Computed values

formula  space group  functional  remark  highest optical phonon frequency at Γ [1/cm]
CdPbSb2  I-42d, #122  PET-OMAD-S (machine-learned potential)  without LO-TO splitting  164
ilmenite-type CaPbO3  R-3, #148  DFT-r2SCAN  without LO-TO splitting  553